Relaxed structures from a DFT study of these cases:
- a Ga vacancy with added H near the interface of amorphous HfO2 on amorphous InGaZnO4
- a Ga vacancy near the interface of amorphous HfO2 on amorphous InGaZnO4

They can include metastable forms and reference structures, such as a clean host or a free molecule. Learned potentials proposed many of the starting structures, and made any amorphous part.

A periodic cell (Ga19Hf40In20O160Zn20, net moment 1 μB), relaxed in r2SCAN:
259
Lattice="11 0 0 0 11 0 0 0 26.3517" pbc="T T T"
O 7.888 1.08 0.056
O 6.011 8.382 0.134
In 1.687 9.307 0.253
O 5.197 0.092 0.445
O 4.367 5.658 0.413
Ga 0.784 4.324 0.682
O 3.396 8.247 0.66
O 10.271 5.537 0.79
In 9.588 2.052 0.94
Zn 5.201 2.032 1.002
O 0.146 7.905 1.196
O 7.592 9.793 1.537
Zn 6.871 7.409 1.597
O 7.102 5.366 1.713
In 4.858 9.569 1.793
In 1.865 1.038 1.851
O 0.663 2.793 1.933
In 9.645 9.495 1.911
O 0.737 10.252 1.9
O 1.749 5.362 1.975
Zn 7.246 0.615 2.074
Ga 8.949 5.463 2.143
In 3.596 6.559 2.12
O 3.602 2.201 2.188
O 6.55 2.407 2.389
O 8.648 7.378 2.366
O 9.167 3.636 2.615
Ga 0.634 6.789 2.593
O 9.231 0.837 2.716
O 3.229 10.528 2.727
O 5.243 7.739 2.802
Zn 2.913 3.824 2.89
Zn 6.144 4.174 3.022
O 2.023 7.789 3.236
O 5.807 10.881 3.413
O 4.45 4.903 3.525
O 10.371 5.889 3.626
Ga 1.776 9.647 3.565
Zn 4.241 1.036 3.706
In 0.018 3.794 3.752
Zn 8.181 2.397 3.892
O 10.163 9.218 3.961
O 1.211 0.56 4.132
O 1.891 3.954 4.544
In 8.949 7.524 4.544
In 10.202 0.244 4.667
O 7.296 5.964 4.825
In 5.607 7.222 4.78
Ga 6.78 10.366 4.853
O 7.157 8.627 4.96
O 6.773 3.166 5.05
O 10.145 2.561 5.159
O 8.18 0.561 5.288
O 3.682 6.6 5.322
O 2.484 9.559 5.308
O 3.753 1.891 5.421
In 3.509 4.521 5.683
In 2.07 0.574 6.098
Zn 5.495 2.056 6.147
Ga 7.068 4.648 6.097
Ga 2.91 8.02 6.172
O 5.905 0.031 6.351
O 9.751 7.42 6.447
O 0.052 10.561 6.614
O 4.717 8.398 6.777
Ga 10.652 3.061 6.88
O 5.405 4.885 6.934
Ga 7.838 0.882 7.124
Zn 0.083 8.671 7.11
O 8.306 4.73 7.431
O 0.053 4.769 7.398
O 1.66 7.569 7.394
O 1.04 1.919 7.503
Ga 4.84 10.078 7.51
Ga 9.643 6.012 7.603
O 9.258 2.101 7.709
O 2.953 4.366 7.728
O 6.574 2.103 7.792
Zn 5.411 6.892 7.772
O 3.124 10.709 7.772
Zn 1.648 5.798 8.231
O 8.531 10.534 8.153
In 10.493 0.439 8.507
O 7.054 7.246 8.695
Zn 2.248 2.768 8.761
Ga 4.675 4.383 8.801
In 7.996 3.318 9.055
O 5.719 10.296 9.092
O 9.989 6.822 9.191
O 4.478 6.178 9.286
In 7.597 9.098 9.303
O 0.494 9.659 9.346
Ga 2.285 10.176 9.343
O 4.198 2.617 9.353
Zn 5.703 1.29 9.46
O 6.28 4.374 9.974
O 1.96 6.012 10.149
O 3.41 8.921 10.097
O 2.106 0.671 10.329
O 10.135 1.412 10.285
O 7.273 1.852 10.454
O 1.73 3.203 10.591
O 9.074 4.169 10.604
In 6.149 6.498 10.565
Ga 9.427 5.983 10.659
O 9.048 9.418 10.852
Ga 2.665 7.47 11.006
Ga 4.845 9.809 11.024
O 6.306 8.672 11.116
Ga 10.948 9.304 11.168
O 5.054 0.621 11.251
In 3.441 1.902 11.369
Ga 1.392 4.783 11.388
In 8.681 0.628 11.51
Zn 0.662 1.384 11.521
O 8.008 6.646 11.623
Zn 6.684 3.277 11.776
O 10.783 5.608 11.922
O 1.104 8.046 11.887
O 4.21 6.829 12
O 10.824 10.746 12.347
In 9.647 3.673 12.592
In 8.038 8.67 12.636
O 3.854 3.417 12.724
O 4.046 9.651 12.75
O 8.172 2.273 12.925
O 0.449 2.807 12.911
Ga 4.054 5.223 12.911
O 6.103 4.639 13.041
O 2.02 5.133 13.148
O 7.722 10.701 13.115
O 2.6 1.196 13.318
Zn 5.022 8.171 13.42
Zn 7.451 5.98 13.638
O 9.958 8.272 13.575
Hf 0.126 6.711 13.697
O 9.255 5.213 13.907
O 6.772 7.737 13.928
Hf 2.161 2.969 14.039
Zn 10.75 10.148 14.186
Zn 3.061 10.511 14.271
O 1.889 7.541 14.61
Hf 7.809 1.018 14.665
O 4.381 5.683 14.683
O 1.577 8.967 14.872
O 6.181 2.301 15.068
O 9.439 0.146 15.34
Hf 5.627 4.196 15.265
O 4.487 8.442 15.269
O 9.154 2.671 15.527
O 3.661 3.027 15.641
O 10.7 6.082 15.62
O 0.921 0.057 15.651
O 1.041 2.693 15.695
O 7.245 5.321 15.655
O 6.542 10.901 15.861
Hf 9.225 4.614 15.958
Hf 3.475 6.879 16.049
O 3.903 10.849 16.012
O 2.171 5.323 16.265
Hf 4.891 1.422 16.465
Hf 10.584 1.438 16.545
Hf 5.718 9.263 16.647
O 7.293 8.056 17
Hf 1.014 9.591 16.971
O 10.577 8.086 17.237
Hf 2.104 3.471 17.29
O 5.506 4.264 17.286
O 2.189 7.829 17.335
O 10.893 4.239 17.377
Hf 0.646 6.285 17.423
O 4.769 7.254 17.606
O 8.396 4.799 17.811
O 10.453 10.608 17.859
Hf 6.724 6.073 17.975
O 5.989 1.468 18.117
O 9.403 2.011 18.181
O 3.593 2.309 18.166
Hf 8.882 8.703 18.204
O 1.115 1.934 18.315
O 2.309 10.275 18.294
O 5.139 9.807 18.553
O 7.92 10.41 18.643
O 2.096 5.093 18.712
Hf 3.437 8.562 19.078
Hf 5.283 3.258 19.16
Hf 9.848 3.832 19.161
O 10.581 6.017 19.244
O 8.011 7.139 19.193
Hf 9.555 0.511 19.542
Hf 2.552 0.901 19.562
O 5.776 5.343 19.588
Hf 6.288 0.219 19.802
O 1.594 7.818 19.816
O 9.89 8.747 20.021
O 6.853 2.554 20.211
O 4.539 1.288 20.336
O 8.594 4.772 20.4
Hf 1.328 5.751 20.425
O 0.399 0.181 20.531
O 4.25 7.622 20.639
O 2.987 9.985 20.602
O 9.632 2.268 20.676
O 0.39 3.993 20.69
O 4.156 3.832 20.755
Hf 9.209 6.673 20.848
O 8.082 0.185 20.974
Hf 0.654 9.152 21.092
O 2.218 1.979 21.307
Hf 4.651 5.724 21.527
O 5.961 9.896 21.478
Hf 7.624 3.58 21.747
Hf 0.314 2.217 21.824
O 0.079 6.953 21.794
O 7.913 7.798 21.889
O 2.539 5.946 21.996
O 6.471 5.216 22.212
Hf 4.107 2.339 22.274
Hf 4.131 9.237 22.252
Hf 7.87 9.758 22.41
O 2.019 8.702 22.6
O 10.061 9.517 22.586
O 4.014 0.243 22.827
O 8.864 5.47 22.788
O 6.161 2.46 22.869
O 5.038 7.382 23.078
O 8.778 2.782 23.242
O 4.115 4.279 23.17
O 0.559 0.784 23.429
Hf 1.498 6.957 23.439
O 0.408 3.374 23.487
Hf 7.206 6.69 23.538
O 8.498 0.063 24.04
O 7.187 8.746 24.126
O 3.22 2.133 24.274
Hf 9.652 4.399 24.331
Hf 10.38 10.389 24.395
O 6.111 0.306 24.549
Hf 7.312 1.988 24.537
O 3.947 9.279 24.497
O 0.072 5.992 24.583
O 2.918 6.333 24.709
Hf 4.115 0.257 24.855
O 5.856 5.832 24.866
O 0.591 8.601 24.915
Hf 1.163 2.051 24.951
Hf 3.924 4.321 25.127
O 8.488 6.403 25.168
Hf 4.556 7.414 25.269
O 8.098 3.689 25.475
O 5.479 3.054 25.73
Hf 7.247 10.019 25.789
O 10.821 0.74 25.937
O 10.656 3.27 25.892
Hf 10.137 7.249 25.858
O 9.277 9.228 25.936
O 2.176 3.692 25.982
O 2.379 0.366 26.106
Zn 6.675 4.749 26.28

A periodic cell (Ga19Hf40In20O160Zn20, charge -2, net moment 1 μB), relaxed in r2SCAN:
259
Lattice="11 0 0 0 11 0 0 0 26.3517" pbc="T T T"
O 7.859 1.042 0.059
O 6.01 8.371 0.123
In 1.69 9.29 0.254
O 5.163 0.07 0.448
O 4.343 5.667 0.434
Ga 0.797 4.317 0.706
O 3.404 8.24 0.656
In 9.527 2.098 0.923
O 10.29 5.542 0.85
Zn 5.177 2.003 1.01
O 0.171 7.91 1.142
O 7.573 9.774 1.536
Zn 6.907 7.435 1.602
O 7.119 5.38 1.7
In 4.832 9.547 1.805
O 0.691 10.267 1.844
In 1.823 1.032 1.882
In 9.639 9.52 1.872
O 0.667 2.812 1.964
O 1.778 5.348 1.976
Zn 7.223 0.586 2.08
O 3.594 2.155 2.199
Ga 8.941 5.48 2.225
In 3.591 6.575 2.176
O 6.573 2.402 2.343
O 8.717 7.419 2.295
Ga 0.62 6.761 2.522
O 9.214 0.837 2.682
O 9.165 3.635 2.656
O 3.168 10.465 2.726
O 5.29 7.723 2.794
Zn 2.909 3.779 2.897
Zn 6.152 4.171 2.97
O 1.968 7.821 3.13
O 5.78 10.847 3.401
O 4.455 4.89 3.479
O 10.402 5.9 3.633
Ga 1.648 9.63 3.561
Zn 4.151 0.916 3.727
In 0.034 3.8 3.793
Zn 8.121 2.382 3.867
O 10.229 9.252 3.915
O 1.175 0.584 4.09
O 7.57 5.964 4.535
In 9.041 7.581 4.535
O 1.925 3.99 4.563
In 10.162 0.288 4.658
In 5.677 7.155 4.772
Ga 6.737 10.352 4.871
O 6.702 3.234 4.988
O 3.563 6.782 5.034
O 7.194 8.62 4.978
O 8.112 0.634 5.232
O 10.163 2.586 5.212
O 2.297 9.527 5.319
O 3.67 1.73 5.407
In 3.561 4.765 5.58
Ga 7.182 4.763 5.883
In 1.999 0.511 6.134
Zn 5.385 2.101 6.076
Ga 2.903 8.044 6.162
O 5.861 0.071 6.331
O 5.551 5.535 6.325
O 9.844 7.475 6.459
O 10.985 10.622 6.535
O 4.69 8.476 6.704
Ga 10.63 3.05 6.948
Ga 7.698 0.938 7.093
O 8.276 4.814 7.348
Zn 0.146 8.721 7.253
O 0.032 4.77 7.429
O 1.743 7.496 7.465
O 0.99 1.899 7.596
O 3.156 4.427 7.598
Ga 9.645 6.07 7.596
Ga 4.766 10.116 7.557
O 6.463 2.235 7.693
Zn 5.495 6.985 7.664
O 9.183 2.155 7.759
O 3.013 10.626 7.842
O 8.497 10.565 7.993
Zn 1.667 5.647 8.137
In 10.389 0.425 8.477
O 7.12 7.297 8.608
In 7.818 3.433 8.942
O 5.856 10.453 8.958
Zn 2.179 2.13 9.054
O 0.367 9.657 9.093
Ga 4.209 4.503 9.183
O 4.428 6.424 9.154
O 9.951 6.75 9.241
In 7.57 9.187 9.209
Zn 5.593 1.348 9.456
Ga 2.23 9.746 9.49
O 3.993 2.636 9.591
O 6.061 4.469 9.859
O 3.856 8.911 9.916
O 2.479 5.323 10.148
O 7.249 1.913 10.319
O 2.231 0.409 10.352
O 10.113 1.204 10.405
In 6.242 6.569 10.438
Ga 3.173 7.171 10.483
O 8.882 4.016 10.725
Ga 9.461 5.791 10.676
O 1.594 8.143 10.654
O 9.069 9.464 10.723
O 1.419 2.74 10.833
O 6.445 8.722 11.066
Ga 10.919 8.849 11.054
Ga 4.909 9.794 11.201
O 5.171 0.602 11.304
In 8.434 0.569 11.401
Zn 0.707 0.968 11.473
Ga 1.605 4.433 11.536
In 3.509 1.722 11.562
O 0.006 5.459 11.599
O 8.004 6.487 11.565
Zn 6.994 3.298 11.717
O 4.498 6.644 11.806
O 0.29 10.267 12.258
O 3.278 3.726 12.512
In 8.187 8.562 12.488
In 9.963 3.301 12.594
O 10.252 7.839 12.619
Ga 4.404 5.143 12.821
O 4.174 9.399 12.845
O 8.225 2.157 12.909
O 6.102 4.388 13.018
O 7.844 10.578 13.127
O 0.257 1.74 13.237
O 2.875 1.05 13.447
O 0.917 4.201 13.386
Zn 7.532 5.776 13.526
Hf 0.086 6.229 13.592
O 1.996 6.621 13.603
Zn 5.33 8.131 13.561
O 9.298 4.909 13.773
O 7.073 7.598 13.886
Zn 0.006 10.832 14.059
Hf 2.042 2.687 14.198
Zn 3.167 10.226 14.302
O 4.351 5.597 14.601
Hf 7.824 0.958 14.687
O 6.16 2.288 15.122
O 1.904 8.835 15.054
O 9.492 0.105 15.32
Hf 2.938 7.037 15.349
Hf 5.568 4.192 15.397
O 4.655 8.123 15.402
O 7.266 5.195 15.523
O 9.094 2.583 15.61
O 10.579 6.1 15.601
O 1.001 0.149 15.716
O 3.601 2.932 15.651
O 0.94 2.692 15.815
O 6.583 10.868 15.901
Hf 9.184 4.555 15.963
O 4.029 10.652 16.065
O 2.093 5.337 16.198
Hf 4.928 1.309 16.481
Hf 10.543 1.379 16.644
Hf 5.704 9.168 16.749
Hf 1.125 9.517 16.869
O 7.398 8.081 16.977
O 10.649 8.088 17.241
Hf 2.092 3.48 17.334
O 2.279 7.695 17.29
O 10.872 4.245 17.417
O 5.48 4.337 17.37
Hf 0.642 6.27 17.425
O 8.368 4.81 17.801
O 4.999 7.446 17.948
O 10.45 10.581 17.864
O 6.008 1.499 18.127
Hf 6.645 6.174 18.118
O 3.593 2.288 18.174
Hf 8.938 8.733 18.181
O 9.383 1.997 18.252
O 2.327 10.211 18.283
O 1.121 1.925 18.365
O 5.119 9.915 18.627
O 2.092 5.066 18.711
O 7.934 10.407 18.675
Hf 3.492 8.484 19.042
Hf 5.263 3.25 19.19
Hf 9.809 3.847 19.174
O 8.024 7.195 19.231
O 10.579 6.019 19.266
Hf 9.564 0.483 19.589
Hf 2.553 0.851 19.562
O 5.768 5.347 19.705
Hf 6.283 0.218 19.817
O 1.622 7.775 19.796
O 9.93 8.755 20.029
O 6.846 2.57 20.231
O 4.542 1.289 20.356
O 8.572 4.797 20.42
Hf 1.332 5.74 20.43
O 0.417 0.18 20.544
O 2.934 9.961 20.625
O 9.62 2.265 20.723
O 0.378 3.99 20.695
O 4.221 7.618 20.71
O 4.131 3.824 20.783
Hf 9.223 6.694 20.857
O 8.083 0.182 21.003
Hf 0.72 9.14 21.066
O 2.225 1.965 21.305
O 5.96 9.89 21.503
Hf 4.639 5.713 21.581
Hf 0.328 2.214 21.823
Hf 7.621 3.581 21.768
O 0.093 6.951 21.799
O 7.911 7.783 21.91
O 2.521 5.917 22.02
Hf 4.096 2.324 22.291
O 6.465 5.192 22.271
Hf 4.121 9.217 22.254
Hf 7.872 9.748 22.422
O 2.02 8.681 22.62
O 10.059 9.522 22.584
O 3.998 0.228 22.832
O 8.871 5.463 22.81
O 6.149 2.444 22.88
O 5.048 7.364 23.112
O 4.109 4.266 23.203
O 8.742 2.789 23.283
O 0.564 0.778 23.432
O 0.389 3.364 23.496
Hf 1.481 6.945 23.457
Hf 7.204 6.676 23.558
O 8.484 0.056 24.044
O 7.202 8.727 24.138
O 3.212 2.112 24.282
Hf 9.646 4.383 24.354
Hf 10.375 10.384 24.388
O 3.93 9.258 24.503
O 6.09 0.286 24.553
Hf 7.285 1.969 24.558
O 0.055 5.983 24.604
O 2.906 6.319 24.718
Hf 4.091 0.235 24.859
O 5.851 5.808 24.893
O 0.573 8.594 24.907
Hf 1.154 2.039 24.966
Hf 3.932 4.318 25.163
O 8.47 6.341 25.2
Hf 4.547 7.395 25.296
O 8.139 3.621 25.562
O 5.488 3.038 25.741
Hf 7.231 10.004 25.791
O 10.776 0.764 25.922
O 10.675 3.285 25.912
Hf 10.115 7.238 25.876
O 9.264 9.219 25.931
O 2.187 3.67 26.001
O 2.348 0.359 26.1
Zn 6.723 4.748 26.279

A periodic cell (Ga19Hf40In20O160Zn20, charge -2, net moment 1 μB), relaxed in r2SCAN:
259
Lattice="11 0 0 0 11 0 0 0 26.3517" pbc="T T T"
O 7.857 1.058 0.063
O 6.009 8.378 0.131
In 1.693 9.296 0.257
O 5.17 0.072 0.441
O 4.343 5.676 0.44
Ga 0.796 4.33 0.709
O 3.405 8.246 0.662
O 10.288 5.553 0.846
In 9.53 2.109 0.934
Zn 5.195 2.008 1.006
O 0.172 7.922 1.141
O 7.576 9.784 1.539
Zn 6.914 7.45 1.614
O 7.119 5.392 1.712
In 4.839 9.551 1.804
O 0.7 10.274 1.849
In 1.828 1.041 1.874
In 9.643 9.534 1.882
O 0.67 2.818 1.959
O 1.778 5.358 1.979
Zn 7.242 0.6 2.088
O 3.6 2.163 2.175
Ga 8.943 5.49 2.225
In 3.6 6.576 2.196
O 6.579 2.405 2.347
O 8.727 7.428 2.294
Ga 0.624 6.774 2.521
O 9.173 3.644 2.649
O 9.232 0.829 2.678
O 3.179 10.483 2.716
O 5.296 7.732 2.803
Zn 2.92 3.78 2.89
Zn 6.17 4.168 2.986
O 1.973 7.832 3.123
O 5.793 10.849 3.389
O 4.465 4.88 3.477
O 10.408 5.908 3.632
Ga 1.669 9.639 3.555
Zn 4.181 0.94 3.702
In 0.043 3.81 3.789
Zn 8.169 2.39 3.896
O 10.241 9.248 3.921
O 1.18 0.595 4.088
O 7.578 5.964 4.541
In 9.057 7.575 4.549
O 1.933 3.974 4.552
In 10.183 0.267 4.676
In 5.684 7.163 4.784
Ga 6.777 10.35 4.837
O 6.724 3.232 4.988
O 3.561 6.775 4.996
O 7.215 8.62 4.962
O 8.144 0.619 5.225
O 10.143 2.569 5.171
O 2.332 9.546 5.304
O 3.703 1.762 5.375
In 3.557 4.766 5.578
Ga 7.181 4.765 5.887
In 2.02 0.557 6.097
Zn 5.407 2.103 6.076
Ga 2.905 8.037 6.127
O 5.907 0.068 6.297
O 5.551 5.541 6.326
O 9.832 7.469 6.484
O 0.017 10.592 6.57
O 4.712 8.442 6.667
Ga 10.617 3.022 6.916
Ga 7.741 0.926 7.089
O 0.033 4.752 7.327
Zn 0.162 8.681 7.294
O 8.26 4.789 7.358
O 1.754 7.485 7.432
O 1.003 1.908 7.548
Ga 4.836 10.098 7.469
O 3.148 4.474 7.593
Ga 9.64 6.029 7.584
O 9.184 2.129 7.728
O 6.471 2.193 7.695
Zn 5.511 6.972 7.692
O 3.107 10.681 7.73
O 8.503 10.54 8.008
Zn 1.623 5.649 8.132
In 10.416 0.373 8.504
O 7.151 7.287 8.622
In 7.803 3.395 8.946
Zn 2.128 2.336 9.031
O 5.796 10.375 8.969
Ga 4.199 4.545 9.191
O 4.43 6.491 9.203
O 10.068 6.629 9.227
In 7.575 9.18 9.25
O 0.495 9.59 9.156
Ga 2.292 10.019 9.305
Zn 5.573 1.333 9.437
O 4 2.675 9.527
O 6.039 4.481 9.877
O 3.598 8.942 10
O 2.47 5.353 10.102
O 2.2 0.578 10.233
O 10.079 1.286 10.324
O 7.237 1.868 10.33
In 6.229 6.569 10.452
Ga 3.056 7.194 10.541
O 8.786 4.047 10.703
Ga 9.454 5.801 10.684
O 1.386 2.887 10.785
O 9.081 9.443 10.752
O 6.375 8.71 11.064
O 5.112 0.601 11.248
O 1.399 7.657 11.175
Ga 4.853 9.807 11.151
Ga 0.025 8.855 11.309
In 8.511 0.547 11.411
Zn 0.658 1.084 11.442
In 3.468 1.746 11.507
Ga 1.626 4.518 11.523
O 8.004 6.517 11.565
Zn 6.971 3.25 11.709
O 10.87 5.272 11.747
O 4.448 6.649 11.866
O 0.189 10.405 12.274
O 3.428 3.663 12.423
In 9.907 3.38 12.513
In 8.155 8.576 12.518
Ga 4.49 5.081 12.78
O 10.163 7.829 12.773
O 4.125 9.443 12.801
O 8.252 2.15 12.912
O 6.188 4.387 13.054
O 7.827 10.589 13.14
O 0.33 2.059 13.251
O 2.875 1.15 13.448
O 1.421 4.648 13.446
Zn 5.232 8.081 13.435
Zn 7.591 5.809 13.542
Hf 0.131 6.307 13.686
O 9.351 4.925 13.859
O 6.984 7.591 13.862
Zn 0.182 10.838 14.101
Hf 2.057 2.829 14.175
O 1.837 7.207 14.218
Zn 3.243 10.347 14.247
O 4.331 5.517 14.587
Hf 7.87 0.948 14.686
O 1.518 9.437 14.905
O 6.184 2.262 15.122
O 9.604 0.182 15.292
O 4.616 8.238 15.299
Hf 5.611 4.155 15.382
O 7.256 5.242 15.56
Hf 3.141 6.896 15.587
O 9.052 2.619 15.654
O 3.634 2.94 15.691
O 10.569 6.113 15.669
O 0.937 2.829 15.814
O 1.111 0.355 15.887
O 6.627 10.851 15.909
Hf 9.172 4.58 15.998
O 4.043 10.673 16.063
O 2.125 5.311 16.321
Hf 4.917 1.336 16.488
Hf 10.538 1.498 16.657
Hf 5.683 9.198 16.696
O 7.334 8.056 17.012
Hf 1.02 9.637 16.954
O 2.19 7.83 17.193
O 10.587 8.127 17.28
Hf 2.091 3.486 17.379
O 5.488 4.319 17.361
O 10.836 4.272 17.46
Hf 0.613 6.314 17.452
O 8.328 4.842 17.838
O 4.843 7.387 17.793
O 10.427 10.648 17.878
O 5.989 1.491 18.141
Hf 6.628 6.168 18.083
O 3.582 2.286 18.207
Hf 8.877 8.726 18.222
O 9.354 2.035 18.281
O 2.317 10.249 18.308
O 1.09 1.969 18.409
O 5.127 9.867 18.619
O 7.919 10.424 18.688
O 2.079 5.094 18.76
Hf 3.476 8.507 19.026
Hf 5.261 3.261 19.199
Hf 9.785 3.873 19.206
O 10.549 6.053 19.283
O 7.971 7.199 19.259
Hf 9.54 0.515 19.607
Hf 2.542 0.879 19.594
O 5.729 5.373 19.681
Hf 6.264 0.21 19.824
O 1.594 7.802 19.762
O 9.897 8.774 20.043
O 6.841 2.593 20.236
O 4.535 1.291 20.374
O 8.547 4.82 20.444
Hf 1.305 5.769 20.453
O 0.396 0.196 20.556
O 2.927 9.977 20.63
O 0.349 4.023 20.724
O 4.212 7.637 20.681
O 9.598 2.287 20.753
O 4.135 3.83 20.793
Hf 9.198 6.71 20.878
O 8.056 0.203 21.014
Hf 0.696 9.156 21.073
O 2.213 1.991 21.326
O 5.946 9.893 21.505
Hf 4.628 5.732 21.572
Hf 0.313 2.238 21.843
Hf 7.608 3.591 21.785
O 0.077 6.99 21.809
O 7.897 7.807 21.926
O 2.513 5.949 22.026
Hf 4.092 2.34 22.304
O 6.452 5.214 22.263
Hf 4.108 9.231 22.253
Hf 7.859 9.771 22.439
O 2.006 8.702 22.617
O 10.046 9.545 22.59
O 3.99 0.238 22.838
O 8.857 5.484 22.824
O 6.14 2.464 22.889
O 5.031 7.376 23.102
O 4.095 4.285 23.206
O 8.731 2.808 23.305
O 0.554 0.798 23.439
O 0.382 3.385 23.51
Hf 1.474 6.971 23.473
Hf 7.189 6.692 23.564
O 8.479 0.068 24.055
O 7.18 8.743 24.146
O 3.211 2.125 24.291
Hf 9.634 4.403 24.374
Hf 10.369 10.4 24.399
O 6.087 0.303 24.549
O 3.92 9.268 24.506
Hf 7.271 1.994 24.578
O 0.043 6.004 24.605
O 2.897 6.338 24.728
Hf 4.088 0.244 24.863
O 5.838 5.82 24.891
O 0.57 8.608 24.909
Hf 1.151 2.054 24.974
Hf 3.929 4.332 25.166
O 8.457 6.36 25.21
Hf 4.54 7.41 25.305
O 8.13 3.646 25.581
O 5.489 3.049 25.736
Hf 7.223 10.021 25.798
O 10.776 0.775 25.931
O 10.669 3.296 25.916
Hf 10.105 7.255 25.883
O 9.26 9.233 25.932
O 2.181 3.688 25.999
O 2.345 0.367 26.099
Zn 6.711 4.776 26.291
